Calculated properties

RPBE on r²SCAN geometries gives Ga(i) in hexagonal Si2Ta in P6_222 (remark: not checked against measurements; it pushes an atom of Si off its site) a solution energy of Ga relative to bulk Ga of 4.35 eV.
r²SCAN gives an extra Ga atom in amorphous TaB2 (relaxed from the largest voids, mean over sites) (remark: not checked against measurements; a learned potential made the glass; an estimate, as the glass settled further at some sites) an E_sol (ref. bulk Ga) of 1.42 eV.
r²SCAN gives F(i) in hexagonal Si3Ti5 in P6_3/mcm (lowest-energy site, F coordinated by 6 Ti, F from HF with H2 released) (remark: not checked against measurements) a solution energy without ZPE correction of -1.43 eV and a solution energy E_sol including zero-point energy of -1.50 eV.
r²SCAN predicts that Sc on Nb's site in Nb4N3 in I4/mmm (the lowest of the inequivalent sites) (remark: not checked against measurements) has a defect formation energy of dissolved Sc, chemical potentials fixed by bulk Sc and bulk Nb of -1.72 eV.
PBEsol on r²SCAN geometries gives Ir on C's site in TiC in Fm-3m (rich limits set by the pure elements or spontaneous vacancies, ignoring other compounds) (remark: not checked against measurements) a solution energy of Ir under Ti-rich conditions, relative to bulk Ir of 5.17 eV and a solution energy of Ir under C-rich conditions, relative to bulk Ir of 5.84 eV.
PBEsol on rescaled r²SCAN geometries gives interstitial Cl in W2C in P-31m (most stable site, Cl next to 8 C and 6 W, Cl taken from HCl with release of H2) (remark: not checked against measurements) a solution energy without ZPE correction of 6.15 eV and a solution energy including r2SCAN zero-point energy of 6.15 eV.
HSE06 on r²SCAN geometries predicts that an added Mo atom in a-TiSi2O6 (q = +3, E_F = E_g/2 above the VBM, average of the lowest-energy sites of all cells) (remark: not checked against measurements; a learned potential made the glass) has a formation energy with μ_Mo set to the energy of an isolated Mo atom of -4.60 eV.
DD-PBE0 on r²SCAN geometries predicts that an added Sn atom in a-Zr2Al2O7 (q = +4, E_F = E_g/2 above the VBM, average of the lowest-energy sites of all cells) (remark: not checked against measurements; a learned potential made the glass) has a formation energy with μ_Sn set to the energy of an isolated Sn atom of -2.46 eV.
RPBE on r²SCAN geometries predicts that Ga(N) in hexagonal AlNTi2 in P6_3/mmc (remark: not checked against measurements) has a solution energy of Ga relative to bulk Ga and N2 of 6.32 eV.
r²SCAN predicts that Ca(Ru) in hexagonal Ru in P6_3/mmc (remark: not checked against measurements) has a solution energy of Ca relative to bulk Ca of 2.59 eV.
r²SCAN on r²SCAN+rVV10 geometries gives one Cl2 molecule in glassy GeS2 (lowest-energy site in one cell, centered 3.15 Å from the nearest atom of the pristine glass, shortest contact Cl–S 3.07 Å) (remark: not checked against measurements; a learned potential made the glass; for the intact gas, which may also react with the glass) a solution energy E_sol (gas-phase reference, negative = bound) of -0.14 eV.
PBEsol on r²SCAN geometries predicts that Ge(Ta) in trigonal CTa2 in P-3m1 (remark: not checked against measurements) has a defect formation energy of dissolved Ge, chemical potentials fixed by bulk Ge and bulk Ta of 3.18 eV.
DD-PBE0 on r²SCAN geometries gives an added Fe atom in a-Al2O3 (net charge 0, mean of per-cell minimum-energy sites) (remark: not checked against measurements; a learned potential made the glass; an electronic state is unsure; this method may prefer other sites) a formation energy with μ_Fe set to the energy of an isolated Fe atom of 0.08 eV.
PBEsol on rescaled r²SCAN geometries gives B at a vacancy trap on the Mo sublattice of cubic AlMo3 in Pm-3n (B coordinated by 11 Mo and 1 Al, one Al displaced from its site onto the Mo sublattice, vacancy formation energy included, B from B2H6 with H2 as by-product, removed Mo referenced to elemental Mo) (remark: not checked against measurements) a solution energy without ZPE correction of 2.55 eV and a solution energy including r2SCAN zero-point energy of 2.16 eV.
PBEsol on rescaled RPBE geometries predicts that Br(i) in cubic Co in Fm-3m (ferromagnetic, lowest-energy site, Br referenced to gaseous Br2) (remark: not checked against measurements; the small cell strains the interstitial, raising its energy) has a solution energy without ZPE correction of 5.72 eV and an E_sol incl. RPBE ZPE of 5.75 eV.
PBEsol on rescaled r²SCAN geometries gives P at a vacancy trap on the N sublattice of trigonal NTa2 in P-31m (energetically preferred N site, P adjacent to 6 Ta, includes forming the vacancy, P2 gas as the phosphorus source, removed atom going to pure nitrogen) (remark: not checked against measurements) a solution energy without ZPE correction of 2.37 eV and a solution energy including r2SCAN zero-point energy of 2.43 eV.